Calculations on a two-dimensional structure of Sn2VS6 with revPBE yield a DOS within ~0.2 eV of EF of 0.358 states/eV per atom, a spin polarisation near the Fermi level of 97.84 % and a highest spin moment of any atom of 1.008 Bohr magnetons.